Computed values

When substitutional nickel in cubic C (carbon) (space group Fd-3m) (energetically preferred configuration in each charge state) is calculated with hybrid DFT (HSE06) (remark: the spin is unsure; a doubtful electronic state), the change in formation energy at a hydrostatic volume change of -1.5% (charge 0) is 359 meV, the change in formation energy at a hydrostatic volume change of +1.5% (charge 0) is -351 meV, the change in formation energy at -2% biaxial strain in the (001) plane in the most favourable orientation (charge 0) is 744 meV, the change in formation energy at +2% biaxial strain in the (001) plane in the most favourable orientation (charge 0) is -1013 meV, the change in formation energy at -1% strain under uniaxial stress along [110] in the most favourable orientation (charge 0) is 131 meV and the change in formation energy at +1% strain under uniaxial stress along [110] in the most favourable orientation (charge 0) is -254 meV. When substitutional chromium in diamond cubic elemental silicon (energetically preferred configuration in each charge state) is calculated with hybrid DFT (HSE06), the change in formation energy at a hydrostatic volume change of -1.5% (charge -1, Fermi level at the valence band top) is 39 meV, the change in formation energy at a hydrostatic volume change of +1.5% (charge -1, Fermi level at the valence band top) is -43 meV, the change in formation energy at -2% biaxial strain in the (001) plane in the most favourable orientation (charge -1, Fermi level at the valence band top) is -182 meV, the change in formation energy at +2% biaxial strain in the (001) plane in the most favourable orientation (charge -1, Fermi level at the valence band top) is -346 meV, the change in formation energy at -1% strain under uniaxial stress along [110] in the most favourable orientation (charge -1, Fermi level at the valence band top) is -93 meV and the change in formation energy at +1% strain under uniaxial stress along [110] in the most favourable orientation (charge -1, Fermi level at the valence band top) is -128 meV. When the lithium-vacancy pair (Li_Mg–V_Mg) in rock-salt magnesium monoxide (energetically preferred configuration in each charge state) is calculated with hybrid DFT (HSE06) (remark: the supercell may bias an open shell's anisotropy; not checked against measurements), the change in formation energy at a hydrostatic volume change of -1.5% (charge 0) is 65 meV, the change in formation energy at a hydrostatic volume change of +1.5% (charge 0) is -78 meV, the change in formation energy at -2% biaxial strain in the (001) plane in the most favourable orientation (charge 0) is -74 meV, the change in formation energy at +2% biaxial strain in the (001) plane in the most favourable orientation (charge 0) is -249 meV, the change in formation energy at -1% strain under uniaxial stress along [110] in the most favourable orientation (charge 0) is -54 meV and the change in formation energy at +1% strain under uniaxial stress along [110] in the most favourable orientation (charge 0) is -57 meV. We ran hybrid DFT (HSE06) on a scandium atom occupying an aluminum lattice site in wurtzite aluminium nitride (space group P63mc) (energetically preferred configuration in each charge state) (remark: not checked against measurements) and found that its change in formation energy at a hydrostatic volume change of -1.5% (charge 0) is 140 meV, its change in formation energy at a hydrostatic volume change of +1.5% (charge 0) is -136 meV, its change in formation energy at -2% biaxial strain in the (001) plane (charge 0) is 349 meV, its change in formation energy at +2% biaxial strain in the (001) plane (charge 0) is -367 meV, its change in formation energy at -1% strain under uniaxial stress along [100] (charge 0) is 62 meV and its change in formation energy at +1% strain under uniaxial stress along [100] (charge 0) is -66 meV. We ran hybrid DFT (HSE06) on an oxygen-site vacancy in o-hafnium(IV) oxide (space group Pca21) (energetically preferred configuration in each charge state) (remark: not checked against measurements) and found that its change in formation energy at a hydrostatic volume change of -1.5% (charge 0) is -46 meV, its change in formation energy at a hydrostatic volume change of +1.5% (charge 0) is 38 meV, its change in formation energy at -2% biaxial strain in the (001) plane (charge 0) is -55 meV, its change in formation energy at +2% biaxial strain in the (001) plane (charge 0) is 3 meV, its change in formation energy at -1% strain under uniaxial stress along [100] (charge 0) is -10 meV and its change in formation energy at +1% strain under uniaxial stress along [100] (charge 0) is 4 meV. When a silicon-site vacancy in 4H-carborundum (space group P63mc) (energetically preferred configuration in each charge state) is calculated with hybrid DFT (HSE06) (remark: not checked against measurements), the change in formation energy at a hydrostatic volume change of -1.5% (charge -2, Fermi level at the valence band top) is 71 meV, the change in formation energy at a hydrostatic volume change of +1.5% (charge -2, Fermi level at the valence band top) is -85 meV, the change in formation energy at -2% biaxial strain in the (001) plane (charge -2, Fermi level at the valence band top) is -160 meV, the change in formation energy at +2% biaxial strain in the (001) plane (charge -2, Fermi level at the valence band top) is -370 meV, the change in formation energy at -1% strain under uniaxial stress along [100] in the most favourable orientation (charge -2, Fermi level at the valence band top) is -127 meV and the change in formation energy at +1% strain under uniaxial stress along [100] in the most favourable orientation (charge -2, Fermi level at the valence band top) is -103 meV. We ran hybrid DFT (HSE06) on Si on Zn's site in wurtzite ZnO (space group P63mc) (in its lowest form at each charge) (remark: not checked against measurements) and found that its change in formation energy at a hydrostatic volume change of -1.5% (charge +2, Fermi level at the valence band top) is 16 meV, its change in formation energy at a hydrostatic volume change of +1.5% (charge +2, Fermi level at the valence band top) is -21 meV, its change in formation energy at -2% biaxial strain in the (001) plane (charge +2, Fermi level at the valence band top) is 74 meV, its change in formation energy at +2% biaxial strain in the (001) plane (charge +2, Fermi level at the valence band top) is -92 meV, its change in formation energy at -1% strain under uniaxial stress along [100] (charge +2, Fermi level at the valence band top) is 46 meV and its change in formation energy at +1% strain under uniaxial stress along [100] (charge +2, Fermi level at the valence band top) is 21 meV. When the carbon-vacancy pair (C_O–V_O) in monoclinic gallium sesquioxide (energetically preferred configuration in each charge state) is calculated with hybrid DFT (HSE06) (remark: not checked against measurements), the change in formation energy at a hydrostatic volume change of -1.5% (charge +2, Fermi level at the valence band top) is 123 meV, the change in formation energy at a hydrostatic volume change of +1.5% (charge +2, Fermi level at the valence band top) is -133 meV, the change in formation energy at -2% biaxial strain in the (001) plane (charge +2, Fermi level at the valence band top) is 420 meV, the change in formation energy at +2% biaxial strain in the (001) plane (charge +2, Fermi level at the valence band top) is -297 meV, the change in formation energy at -1% strain under uniaxial stress along [100] (charge +2, Fermi level at the valence band top) is 73 meV and the change in formation energy at +1% strain under uniaxial stress along [100] (charge +2, Fermi level at the valence band top) is -71 meV. We ran hybrid DFT (HSE06) on a mercury atom occupying a silicon lattice site in zinc-blende SiGe (ordered alloy, ground-state structure in each charge state) (remark: not checked against measurements) and found that its change in formation energy at a hydrostatic volume change of -1.5% (charge -1, Fermi level at the valence band top) is 89 meV, its change in formation energy at a hydrostatic volume change of +1.5% (charge -1, Fermi level at the valence band top) is -89 meV, its change in formation energy at -2% biaxial strain in the (001) plane in the most favourable orientation (charge -1, Fermi level at the valence band top) is -26 meV, its change in formation energy at +2% biaxial strain in the (001) plane in the most favourable orientation (charge -1, Fermi level at the valence band top) is -424 meV, its change in formation energy at -1% strain under uniaxial stress along [110] in the most favourable orientation (charge -1, Fermi level at the valence band top) is -85 meV and its change in formation energy at +1% strain under uniaxial stress along [110] in the most favourable orientation (charge -1, Fermi level at the valence band top) is -106 meV. When the fluorine-vacancy pair (F_O–V_Si) in α-quartz silicon(IV) oxide (energetically preferred configuration in each charge state) is calculated with hybrid DFT (HSE06) (remark: depends on the cell's size; not checked against measurements), the change in formation energy at a hydrostatic volume change of -1.5% (charge -1, Fermi level at the valence band top) is -7 meV, the change in formation energy at a hydrostatic volume change of +1.5% (charge -1, Fermi level at the valence band top) is 3 meV, the change in formation energy at -2% biaxial strain in the (001) plane (charge -1, Fermi level at the valence band top) is 115 meV, the change in formation energy at -1% strain under uniaxial stress along [100] in the most favourable orientation (charge -1, Fermi level at the valence band top) is 9 meV and the change in formation energy at +1% strain under uniaxial stress along [100] in the most favourable orientation (charge -1, Fermi level at the valence band top) is -94 meV. We ran hybrid DFT (HSE06) on the fluorine-vacancy pair (F_O–V_Zr) in monoclinic zirconium(IV) oxide (space group P21/c) (energetically preferred configuration in each charge state) (remark: not checked against measurements) and found that its change in formation energy at a hydrostatic volume change of -1.5% (charge -3, Fermi level at the valence band top) is 136 meV, its change in formation energy at a hydrostatic volume change of +1.5% (charge -3, Fermi level at the valence band top) is -106 meV, its change in formation energy at -2% biaxial strain in the (001) plane (charge -3, Fermi level at the valence band top) is 417 meV, its change in formation energy at +2% biaxial strain in the (001) plane (charge -3, Fermi level at the valence band top) is -396 meV, its change in formation energy at -1% strain under uniaxial stress along [100] (charge -3, Fermi level at the valence band top) is 140 meV and its change in formation energy at +1% strain under uniaxial stress along [100] (charge -3, Fermi level at the valence band top) is -147 meV. We ran hybrid DFT (HSE06) on a vacancy of O next to a vacancy of O in HfZrO4 (space group Pc) (an ordered alloy, in its lowest form at each charge) (remark: the pair may not be bound; not checked against measurements) and found that its change in formation energy at a hydrostatic volume change of -1.5% (charge +4, Fermi level at the valence band top) is -16 meV, its change in formation energy at a hydrostatic volume change of +1.5% (charge +4, Fermi level at the valence band top) is -11 meV, its change in formation energy at -2% biaxial strain in the (001) plane (charge +4, Fermi level at the valence band top) is -129 meV, its change in formation energy at +2% biaxial strain in the (001) plane (charge +4, Fermi level at the valence band top) is -6 meV, its change in formation energy at -1% strain under uniaxial stress along [100] (charge +4, Fermi level at the valence band top) is -30 meV and its change in formation energy at +1% strain under uniaxial stress along [100] (charge +4, Fermi level at the valence band top) is 17 meV.